Calculated properties

Calculations on a neutral W vacancy in O12SrW4 (Im-3m) (relative to the pure elements, supercell of 34 atoms) with LDA (remark: doubtful: it includes the strain energy of another functional's geometry) yield an E_f of 13.82 eV.
Calculations on a neutral Hg vacancy (site 1 of 4) in CdHg4Mg2Te7 (Cm) (relative to the pure elements, supercell of 42 atoms) with r²SCAN yield an E_f of 1.80 eV.
Calculations on a neutral Cd-on-Te antisite (next to 1 Cd and 3 Mg) in Cd3Mg2Se3Te2 (Cm) (relative to the pure elements, supercell of 30 atoms) with HSE (remark: doubtful: it includes the strain energy of another functional's geometry) yield an E_f of 4.33 eV.
With LDA, we obtain for a neutral Se vacancy (site 3 of 4) in Cd5Se4Te2Zn (Cm) (relative to the pure elements, supercell of 36 atoms) (remark: doubtful: it includes the strain energy of another functional's geometry) an E_f of 3.27 eV.
With r²SCAN, we obtain for the neutral H interstitial in AuSbSn2 (R-3m) (relative to the pure elements, supercell of 28 atoms) an E_f of 0.82 eV.
Calculations on a neutral Se vacancy (site 4 of 8) in a sheet of Se8SnTaZr2 (relative to the pure elements, supercell of 36 atoms) with GGA-PBEsol yield an E_f of 2.06 eV.
Calculations on a neutral Bi vacancy (next to 2 Se and 4 Te) in a sheet of Bi4Sb2SeTe8 (relative to the pure elements, supercell of 30 atoms) with HSE (remark: doubtful: it includes the strain energy of another functional's geometry) yield an E_f of 2.00 eV.
Calculations on a neutral Cu-on-vanadium antisite (site 3 of 5) in CuGe3V12 (Pmmm) (relative to the pure elements, supercell of 32 atoms) with GGA-PBEsol yield an E_f of 0.54 eV.
Calculations on a neutral Nb-on-Hf antisite in AlHf2Nb (P4/mmm) (relative to the pure elements, supercell of 32 atoms) with PET-OMat-S (machine-learned potential) yield an E_f of 0.12 eV.
Calculations on a neutral Zn-on-Cd antisite (site 2 of 2) in Cd2S3Zn (Pmn2_1) (relative to the pure elements, supercell of 24 atoms) with r²SCAN+rVV10 yield an E_f of -0.27 eV.
Calculations on a neutral Al vacancy in AlCZr2 (R-3m) (relative to the pure elements, supercell of 28 atoms) with GGA-PBEsol yield an E_f of 2.05 eV.
Calculations on a neutral Mg-on-Pd antisite in Mg2Sc2Pd (I4/mmm) (25-atom cell, from the pure elements) with PET-OMAD-S (machine-learned potential) yield an E_f of 1.80 eV.
With optB88-vdW, we obtain for a neutral native Se interstitial in Al2Ca2Se5 (P-3m1) (relative to the pure elements, supercell of 36 atoms) (remark: doubtful: it includes the strain energy of another functional's geometry) an E_f of 1.96 eV.
With PET-OMat-S (machine-learned potential), we obtain for a neutral Sb vacancy in CoInNi2Sb (P-6m2) (relative to the pure elements, supercell of 30 atoms) an E_f of 1.85 eV.
With SevenNet-l3i5 (machine-learned potential), we obtain for a neutral Ti-on-Pd antisite in Al8PdTi2 (P4/mmm) (relative to the pure elements, supercell of 44 atoms) an E_f of 1.92 eV.
With r²SCAN+SOC, we obtain for a neutral Cu-on-Al antisite in Al2CuPd (P4/mmm) (relative to the pure elements, supercell of 32 atoms) (remark: doubtful: it includes the strain energy of another functional's geometry) an E_f of 0.44 eV.
With r²SCAN+rVV10, we obtain for a neutral Ca vacancy in BaBiCaCuO5 (P4mm) (relative to the pure elements, supercell of 36 atoms) an E_f of 7.42 eV.
Calculations on a neutral Cu vacancy (next to 10 Cu) in Cu11YZn (P-1) (relative to the pure elements, supercell of 26 atoms) with PET-OMat-S (machine-learned potential) yield an E_f of 1.02 eV.
With HSE, we obtain for a neutral Co vacancy in Co2Hf3Zn3 (P31m) (relative to the pure elements, supercell of 24 atoms) (remark: doubtful: it includes the strain energy of another functional's geometry) an E_f of 0.23 eV.
Calculations on a neutral Se vacancy (site 5 of 7) in Zn8SSe7 (P3m1) (48-atom cell, from the pure elements) with r²SCAN yield an E_f of 4.03 eV.
With GGA-PBEsol, we obtain for a neutral As-on-Sc antisite in As2O8ScY (I-4m2) (relative to the pure elements, supercell of 48 atoms) an E_f of 7.68 eV.
Calculations on a neutral Sn vacancy in Al3Ba5Ga2Sn (P-6m2) (relative to the pure elements, supercell of 44 atoms) with HSE (remark: doubtful: it includes the strain energy of another functional's geometry) yield an E_f of 2.18 eV.
Calculations on a neutral P-on-Al antisite (site 2 of 3) in Al3NP2 (P-4m2) (relative to the pure elements, supercell of 48 atoms) with MS0 (remark: doubtful: it includes the strain energy of another functional's geometry) yield an E_f of 3.18 eV.
Calculations on a neutral Pd vacancy (site 8 of 8) in AgAu2Pd4 (P1) (relative to the pure elements, supercell of 28 atoms) with PET-OMAD-S (machine-learned potential) yield an E_f of 1.37 eV.
Calculations on a neutral S vacancy in CdHgSTe (I2_12_12_1) (relative to the pure elements, supercell of 32 atoms) with r²SCAN+SOC (remark: doubtful: it includes the strain energy of another functional's geometry) yield an E_f of 1.76 eV.
With MS1, we obtain for a neutral Se vacancy (site 1 of 2) in MnSe (R-3m) (in the selenium-rich limit, using a cell of 24 atoms) (remark: not the ground state; doubtful: it includes the strain energy of another functional's geometry) an E_f of 3.37 eV.
With MACE-MPA-0 (machine-learned potential), we obtain for a neutral As vacancy in a sheet of SiAsS (36-atom cell, from the pure elements) (remark: doubtful) an E_f of 1.25 eV.
Calculations on a neutral Zn vacancy in Co2ZnZr3 (P4/mmm) (relative to the pure elements, supercell of 24 atoms) with HSE (remark: doubtful: it includes the strain energy of another functional's geometry) yield an E_f of -7.20 eV.
Calculations on the neutral O interstitial in CuGe2P3 (Imm2) (relative to the pure elements, supercell of 30 atoms) with LDA (remark: doubtful: it includes the strain energy of another functional's geometry) yield an E_f of -1.75 eV.
With HSE, we obtain for a neutral native Rb interstitial in AgNaRbSb (P2_1/m) (relative to the pure elements, supercell of 32 atoms) (remark: doubtful: it includes the strain energy of another functional's geometry) an E_f of 1.63 eV.
Calculations on a neutral Ni vacancy in CoLa2NNi (P4/mmm) (relative to the pure elements, supercell of 30 atoms) with MACE-MPA-0 (machine-learned potential) yield an E_f of 0.37 eV.
Calculations on a neutral O vacancy in InOSr3 (Pm-3m) (relative to the pure elements, supercell of 40 atoms) with GGA-PBEsol yield an E_f of 6.05 eV.